crystal & system & functional & remark & result \\
\hline
HF2⁻-induced splitting of SiH2(GeH3)-OH (SiGe model cluster) at its Si–O bond under aqueous conditions & 3 further explicit waters, etchant at 1 mol/L, associative path & ωB97M-V/SMD//B3LYP-D4 & this method missed its lab check; no saddle was found, so a constrained structure stands in for it & electronic energy change from the separated reactants to the first transition state (forming the Si-F bond) -3.3 kJ/mol; relative electronic energy of TS3 (Si-O scission, separated reactants set to zero) -30.6 kJ/mol \\
the aqueous oxidation of the In-P bond of In(OH)2(H2O)-PH2 (a cluster model of InP) by H2O2 & 1 further explicit water, etchant at 1 mol/L, multistep oxidation & ωB97M-V/SMD//B3LYP-D4 & this method missed its lab check; probably too high, as this functional overestimates saddles with a long O-O bond; includes the metal's uptake of water; the metal may hold too few waters & electronic energy of the first transition state relative to the separated reactants (P-O forms, O-O breaks and H transfer) 84.5 kJ/mol \\
the aqueous oxidation of the Ge-Ge bond of Ge(OGeH3)3-GeH3 (a cluster model of germanium under its native oxide) by peracetic acid & 3 further explicit waters, etchant at 1 mol/L, multistep oxidation & ωB97M-V/SMD//B3LYP-D4 & this method missed its lab check; a structure keeps a stray imaginary mode; the vibrations don't confirm a saddle & electronic energy of TS1 (Ge–O bond formation and 2 H transfers) relative to the separated reactants 17.7 kJ/mol \\
aqueous-phase reaction SiH2(OH)-Si(SiH3)2GeH3 + HF2⁻ (Si–Si cleavage, SiGe cluster model) & 3 further explicit waters, etchant at 1 mol/L, associative path & ωB97M-V/SMD//B3LYP-D4 & this method missed its lab check; no saddle was found, so a constrained structure stands in for it & electronic energy change from the separated reactants to the first transition state (forming the Si-F bond) -12.3 kJ/mol; electronic energy of TS2 (Si–Si bond cleavage) relative to separated reactants -34.5 kJ/mol \\